Simulation summary

formula & system & functional & remark & result \\
\hline
[SbOCl(OH)$_{4}$]2- in aqueous media & octahedral, singlet & ωB97M-V/SMD//B3LYP-D4 with no outer waters & - & Sb–Cl Wiberg bond index 0.42; Sb–oxo Wiberg bond index 0.90; lowest Sb–OH Wiberg bond index 0.52; highest WBI among the Sb–OH bonds 0.55 \\
chlorine substituting for oxygen in amorphous indium gallium oxide with In:Ga = 3:1 & at an O site originally bonded to Ga at 1.93 Å, In at 2.14 Å, In at 2.16 Å, In at 2.27 Å, Fermi level at the conduction band minimum, against ½Cl2 and ½O2 & DD-PBE0 & a learned potential made the glass; not checked against measurements; one site in one model & E$_{form}$, charge state +1 2.59 eV \\